First-principles data

V2BaSiO8 (P-3) by DFT (r2SCAN) → Vzz(Ba) -8.59 ×10²¹ V/m², η of the EFG at Ba 0.00, magnitude of e²qQ/h at the Ba site 49.0 MHz, Ba NQR frequency ν_NQR (highest line) 24.5 MHz, Vzz(V) 1.21 ×10²¹ V/m², η of the EFG at V 0.00
C14H20CoN18S2 (P-1) by r2SCAN+rVV10 → Vzz(Co) -14.2 ×10²¹ V/m², η of the EFG at Co 0.61, magnitude of e²qQ/h at the Co site 144 MHz, Co NQR frequency ν_NQR (highest line) 29.7 MHz, Vzz(S) 20.4 ×10²¹ V/m², η of the EFG at S 0.11
Cu2CrTi3P6O24 (P1) by r2SCAN+U → Vzz(Cr) 0.88 ×10²¹ V/m², η of the EFG at Cr 0.65, magnitude of e²qQ/h at the Cr site 3.19 MHz, Cr NQR frequency ν_NQR (highest line) 1.71 MHz
In6Ca (P4/nbm) by DFT (r2SCAN) → Vzz(Ca) -0.69 ×10²¹ V/m², η of the EFG at Ca 0.00, magnitude of e²qQ/h at the Ca site 0.685 MHz, Ca NQR frequency ν_NQR (highest line) 0.147 MHz